First-principles data

Crystal	System	Method	Remark	Maximum depth reached by the incident Cl (zero at the highest slab atom, positive into the slab) [angstrom]	Distance of closest approach between the projectile and any W atom [angstrom]	Maximum recoil energy of any W target atom [eV]
bare W(110)	one impact of a neutral 25 eV Cl atom, incident along the normal, aimed at a point 0.1 Å from the highest W atom, on a line that passes 0.10 Å from W at the top and 1.48 Å from W 2.1 Å below the top, slab at 0 K	r2SCAN molecular dynamics	one trajectory, not a mean	-1.39	1.42	12.00